- intermetallic ScSn2 (I41/amd), (118) facet: r2SCAN surface energy 0.85 J/m²
- yttrium tantalum carbide (YTa3C4) (Cmmm), (201) facet: r2SCAN surface energy 1.40 J/m²
- hafnium gallium nitride (Hf3GaN) (Cmcm), (011) facet: r2SCAN surface energy 2.13 J/m²
- intermetallic HfTi3 (P63/mmc), (30-31) facet: r²SCAN+rVV10 surface energy 2.32 J/m²
- manganese cobalt rhodium arsenide (Mn3Co2RhAs3) (Amm2), (140) facet: r2SCAN surface energy 1.19 J/m²
- intermetallic Ni4Pt5 (C2/m), (11-3) facet: r²SCAN+rVV10 surface energy 2.08 J/m²
- NiGeO3 (R-3), (10-14) surface: r²SCAN+U+rVV10 surface energy 1.58 J/m²
- intermetallic Rh2Bi3 (P63/mmc), (0001) facet: r2SCAN surface energy 0.48 J/m²
- ScTiP (Pnma), (210) surface: r2SCAN surface energy 1.55 J/m²
- nickel boride (Ni5B3) (I4/mcm), (102) facet, NM calculation: r2SCAN surface energy 2.18 J/m²
- LiGe2Te3 (Pnma), (101) facet: r²SCAN+rVV10 surface energy 0.35 J/m²
- intermetallic CuAu6Zn2 (P42/mnm), (301) facet: r2SCAN surface energy 0.94 J/m²